Computed values

triclinic BaP8 (space group No. 2), at a temperature of 600 K; r2SCAN; lattice thermal conductivity along the a axis within a single 100 nm grain 1.1 W/(m·K); single-grain lattice thermal conductivity κ_l (b axis, 100 nm grain) 1.2 W/(m·K); single-grain lattice thermal conductivity κ_l (c axis, 100 nm grain) 1.3 W/(m·K)
monoclinic TlBS3 (space group No. 14), electrons; HSE06 + SOC; maximum power factor per unit relaxation time (PF/τ) at 300 K 7.8 ×10¹⁰ W/(m K² s); maximum power factor per unit relaxation time (PF/τ) at 600 K 20 ×10¹⁰ W/(m K² s); maximum power factor per unit relaxation time (PF/τ) at 900 K 26 ×10¹⁰ W/(m K² s)